## ScAlN2 (space group Pna21), (010)-oriented surface, 13.7 Å film
BLYP results
remark: doubtful: it includes the strain energy of another functional's geometry
surface energy: 1.52 J/m²

## delafossite CuGaO2 (space group R-3m), (11-20) surface, 8.9 Å film
r2SCAN+D4 results
surface energy: 1.39 J/m²

## CaHfO2Te (space group I4mm), (100)-oriented surface, 7.6 Å film
PBEsol results
remark: doubtful: it includes the strain energy of another functional's geometry
surface energy: 0.71 J/m²

## SrHfCO (space group R3m), (11-20)-oriented surface, 6.9 Å film
MACE-MPA-0 (machine-learned potential) results
surface energy: 1.03 J/m²